| compound | space group | expt. | functional | formation energy [eV per atom] |
|---|---|---|---|---|
| CsRh$_{2}$PbBi | I4mm | - | r2SCAN meta-GGA | -0.27 |
| KBa$_{3}$Ge$_{4}$ | P2/m | - | r2SCAN meta-GGA | -0.59 |
| VMoN$_{2}$ | P6$_{3}$/mmc | - | r2SCAN meta-GGA | -0.93 |
| KSn$_{2}$H | P3m1 | - | r2SCAN meta-GGA | -0.20 |
| Ba$_{3}$HfSiSe$_{7}$ | P6$_{3}$ | - | r2SCAN+rVV10 | -1.78 |
| CuInSi$_{2}$As$_{4}$ | I$\bar{4}$ | - | HSE06 hybrid DFT | -0.18 |
| YPd$_{2}$As$_{2}$ | I4/mmm | - | DFT (PBE) | -0.78 |
| Sr3Sb2O3Te3 | R3m | - | r2SCAN+rVV10 | -1.82 |
| lead molybdenum oxide | I4$_{1}$/amd | PbMoO4 (wulfenite, I41/a): formation enthalpy -1.817 eV/atom (298.15 K) | r2SCAN meta-GGA | -1.93 |
| Tl2IBr | Cmcm | - | r2SCAN+rVV10 | -0.81 |
| KZrS2 | R-3m | - | DFT (PBE) | -1.53 |
| SrCdSnO4 | P2/m | - | HSE06 hybrid DFT | -1.87 |
| Ga$_{2}$GeO$_{5}$ | C2/m | - | r2SCAN meta-GGA | -1.96 |
| NaYCl$_{4}$ | P$\bar{1}$ | - | r2SCAN+rVV10 | -2.52 |
| NaSnAs | P6$_{3}$mc | - | r2SCAN meta-GGA | -0.42 |
| InTaS$_{2}$ | P$\bar{6}$m2 | - | r2SCAN meta-GGA | -1.01 |
| TaO$_{2}$(ClO$_{2}$) | P2 | - | r2SCAN+rVV10 | -1.63 |
| LaAgNb$_{4}$O$_{12}$ | Pm | - | r2SCAN meta-GGA | -2.83 |
| UIr$_{3}$B$_{2}$ | P6/mmm | - | r2SCAN+rVV10 | -0.59 |
| holmium monohydride | P4$_{2}$/mmc | - | r2SCAN meta-GGA | -0.58 |
| MgNb$_{2}$O$_{4}$ | Imm2 | - | r2SCAN meta-GGA | -2.70 |
| Ba2InO3Cl | P4/nmm | - | r2SCAN meta-GGA | -2.59 |
| PtGeSe | P213 | - | r2SCAN meta-GGA | -0.59 |
| Li2CaO2 | P-3m1 | - | HSE06 hybrid DFT | -2.31 |
| Li$_{2}$Ir | P6/mmm | - | r2SCAN meta-GGA | -0.22 |
| germanium(II) iodide | Pnma | GeI2 (P-3m1): formation enthalpy -92 kJ/mol (298 K) | r2SCAN+D4 | -0.27 |
| PbSn$_{2}$Br$_{6}$ | C2/m | - | r2SCAN+rVV10 | -0.89 |
| RbKPt | F$\bar{4}$3m | - | r2SCAN meta-GGA | -0.02 |
| LiAcSb$_{2}$Se | I4/mmm | - | r2SCAN+rVV10 | -1.24 |
| Tc$_{2}$C | P$\bar{3}$1m | - | r2SCAN meta-GGA | 0.09 |
| tetragonal hafnium(II) hydride | - | formation enthalpy -133 kJ/mol, or -0.459 eV/atom (298 K) | r2SCAN meta-GGA | -0.54 |
| BeV2O6 | C222 | - | DFT (PBE) | -2.37 |